compound	symmetry	system	theory	result	expt.
Zn(OH)₂·H₂O	P1	-	DFT-r2SCAN	optical permittivity ε_opt 2.39; lowest optical phonon frequency at Γ 76 cm^-1; frequency of the highest optical mode at the Γ point (LO–TO splitting included) 3748 cm^-1; mean polar phonon frequency 209 cm^-1	-
Zn₃Ni₁₃O₁₆ (zinc nickel oxide)	P4/mmm	-	r2SCAN+U	bulk modulus B0 209 GPa	-
intermetallic Mo₄Ga₃Al₁₇	P321	spin-orbit: if heavy	DFT-r2SCAN	r2SCAN electron-phonon resistivity at 300 K in the lowest-resistivity direction, including any SOC correction 12.10 μΩ·cm; ρ_max/ρ_min over directions (r2SCAN, SOC-corrected where applicable) 1.47; phonon-limited resistivity at 77 K from the Ziman formula (r2SCAN, including any spin-orbit correction) 1.26 μΩ·cm; phonon-limited TCR at 300 K (r2SCAN, including any SOC correction) 0.403 % per K; Drude relaxation time at 300 K (r2SCAN, with any spin-orbit correction) 24.9 fs; ωp (r2SCAN + SOC correction, if any) 3.81 eV	-
TaNb4Cd5	Amm2	-	phonons alone in r2SCAN, at 300 K	r2SCAN electron mean free path at 300 K 3.9 nm	-
BaInSbF	P4/nmm	(101) slab	r2SCAN+rVV10	surface energy γ 0.38 J m⁻²	-
Ga₈Ge₂O₁₅	C2/m	(100) slab	DFT-r2SCAN	surface energy γ 0.50 J m⁻²	-
CaOsB2	Pnma	-	DFT-HSE06	calculated Eg 0.00 eV	-
Cs₂Hf₆O₁₃ (cesium hafnium oxide)	C2/m	(010) slab	DFT-r2SCAN	surface energy γ 0.91 J m⁻²	-
Cs5NiO2(O2)2	P1	-	r2SCAN+U	volumetric mass density 4.55 g cm⁻³; energy above the lowest-energy combination of other phases 26 meV atom⁻¹	-
Rb₂In₂Sb₂I	I4/mmm	(001) slab	DFT-PBEsol	surface energy γ 0.16 J m⁻²	-
Bi₂Te (bismuth telluride)	P3̄m1	-	r2SCAN+D4	net magnetization 0.00 μ_B/atom	-
Cu₃WO₆ (copper tungsten oxide)	Pa3̄	temperature: 300	r2SCAN+U	relative weight of four-phonon processes in the scattering of heat-conducting phonons at 300 K (r2SCAN+U Boltzmann transport) 14.6 %; mean free path at which the normalized cumulative κph reaches 0.5 at 300 K in r²SCAN+U BTE calculations 42.0 nm	-
LiBe₂BO₄	I4̄	-	DFT-HSE06	calculated Eg 8.52 eV	-
intermetallic K₂InGaSn₄	P2₁	(101̄) slab	r2SCAN+rVV10	surface energy γ 0.53 J m⁻²	-
intermetallic YMg₉	R3̄m	-	DFT-r2SCAN	formation energy per atom 0.03 eV/atom	-
La₂Zn₅Si₃ (lanthanum zinc silicide)	P4mm	spin-orbit: if heavy	DFT-r2SCAN	r2SCAN square-wire resistivity ρ (w = 8 nm, T = 300 K, any SOC correction included) 62.3 μΩ·cm	-
Tm2ReAl3	P63/mmc	-	isotropic Eliashberg theory in r2SCAN	Tc (iso. Eliashberg, r2SCAN) 0.0 K	-
TiTe₅ (titanium telluride)	Cmcm	-	r2SCAN+D4	modulus of elasticity in shear 11 GPa; Young's modulus (Y) 28 GPa	-
intermetallic HfMnFe₄	F4̄3m	-	phonons alone in PBEsol, with the spins held in order, at 300 K	phonon-limited electrical resistivity at 300 K 19.15 μΩ·cm; electron mean free path due to electron-phonon scattering at 300 K 6.8 nm	-
LiBa₃Ta₂O₅(BO₃)₂F	Amm2	-	DFT-r2SCAN	static εr 23.1	-
SiC	Pbca	-	DFT-r2SCAN	formation energy per atom -0.26 eV/atom	SiC (phase not stated): formation enthalpy -65.3 kJ/mol (298 K)
La6Ir2O	P21/c	-	DFT-r2SCAN	volumetric mass density 8.21 g cm⁻³; energy above the lowest-energy combination of other phases 30 meV atom⁻¹; cohesive energy 5.65 eV/atom; DOS(EF) 0.74 per eV per atom	-
Ga4Al2P4S3	Cmc21	-	r2SCANh	calculated smallest direct gap 3.16 eV; volumetric mass density 3.35 g cm⁻³	-
TiNb₃Te₃I₅	Cm	-	DFT-HSE06	calculated Eg 1.11 eV	-
NaBr₂Cl	Pnma	-	r2SCAN+rVV10	net magnetization 0.00 μ_B/atom	-
CsHfON	Pbca	temperature: 300	Boltzmann equation in PET-MAD, on a structure that the potential relaxed and DFT didn't	average phonon thermal conductivity at 300 K from Boltzmann transport with an ML potential 0.95 W/m·K; largest eigenvalue of the κl tensor at 300 K (MLIP + BTE) 1.10 W/m·K; lowest principal lattice thermal conductivity (LTC) at 300 K from a phonon BTE calculation with a machine learning potential (MLP) 0.80 W/m·K; max-to-min anisotropy ratio of the phonon thermal conductivity at 300 K from BTE calculations with a machine-learned force field 1.37; isotropic average of κl at 300 K in the absence of isotopic disorder (MLFF-based Boltzmann transport calculation) 0.95 W/m·K; MLIP-predicted mean relative line width of the phonon modes at 300 K from the Peierls-Boltzmann equation 7.73 %	-
MgAl₂SiAs₄	Pmc2₁	-	DFT-r2SCAN	formation energy per atom -0.52 eV/atom	-
MgAl3	P4/mmm	(102) surface	DFT-r2SCAN	surface energy γ 0.81 J m⁻²	-
CuCdGe₃As₅	P1	-	DFT-HSE06	calculated smallest direct gap 0.30 eV	-
AlTiTaO₆ (aluminum titanium tantalum oxide)	P4₂nm	-	BEEF-vdW	net magnetization 0.00 μ_B/atom	-
intermetallic BaCu₂	P6/mmm	(0001) slab	r2SCAN+rVV10	work function Φ 2.11 eV	-
Hg3MoO4	C2/c	-	r2SCAN+rVV10	net magnetization 0.00 μ_B/atom	-